Calculated properties

At the HSE level, MnRh [Pm-3m] shows a calculated energy band gap of 0.00 eV. According to WC, Ti4NiPt [P4/mmm] (1 + 1 superlattice) has a density of states N(E) averaged over approximately EF ± 0.4 eV of 0.838 states/eV per atom. At the r²SCAN level, Ge2 Nb2 Ta1 [P4/mbm] shows an average volume per atom of 16.6 Å³/atom. At the DFT-LDA level, Hf1 Se2 Te6 Ti2 Zr1 [Pm] (superlattice, 1/1 stacking) (remark: doubtful: it includes the strain energy of another functional's geometry) shows a heat of formation of -0.89 eV atom⁻¹. At the GGA-PBEsol level, Ag2 Mg3 Sr1 [P6/mmm] shows a density of states N(E) averaged over approximately EF ± 0.4 eV of 0.524 states/eV per atom. According to LAK, Ag1 In4 Ni1 [P4/mbm] (superlattice, 2/2 stacking) has a density of states N(E) averaged over approximately EF ± 0.4 eV of 0.416 states/eV per atom. According to MS-B86bl, Si2 Ta1 Ti1 [Pmc21] (superlattice, 2/2 stacking) has a heat of formation of -0.56 eV atom⁻¹. At the HSE level, Cu3 Ti2 [I4/mmm] shows a density of states N(E) averaged over approximately EF ± 0.4 eV of 0.440 states/eV per atom, a spin polarization near EF of -8.21 % and a maximum atom-resolved spin moment of 0.662 μB. According to GGA-PBEsol, Ag1 Ga1 S1 Se1 [Pmm2] (superlattice, 3/3 stacking) has a K0 of 66 GPa. At the PET-OMAD-S (machine-learned potential) level, Cd1 Pd2 W1 [R-3m] shows a Hill-averaged shear modulus GH of 40.68 GPa, a VRH Young's modulus of 113.3 GPa, an elastic stiffness coefficient c11 of 242.7 GPa, an elastic stiffness coefficient c12 of 173.4 GPa, an elastic stiffness coefficient c13 of 119.0 GPa and an elastic stiffness coefficient c33 of 283.0 GPa. According to GGA-PBEsol, Al2AsP [P-3m1] (2 + 2 superlattice) has a heat of formation of -0.33 eV atom⁻¹. At the GGA-PBEsol level, Cu2 Mg1 Se4 Sn1 [P-42m] shows a reflectivity at 589 nm of 25.00 %, an index of refraction at 589 nm of 2.740, an imaginary refractive index (589 nm) of 0.791, an index of refraction at 193 nm of 1.952 and an imaginary refractive index (193 nm) of 2.141. At the GGA-PBEsol level, Ni5 Ti1 [Cmmm] shows a calculated energy band gap of 0.00 eV. According to r²SCAN, Co3Ni3Cu2 [Pmm2] (1 + 1 superlattice) has a net spin moment of 0.93 μB/atom. At the GGA-PBEsol level, Ba2 Cu1 Li1 O4 [P4/mmm] shows an average volume per atom of 14.9 Å³/atom. According to OFR2, Al1 Nb6 Sb1 [F4132] (superlattice, 2/2 stacking) has a heat of formation of -0.26 eV atom⁻¹.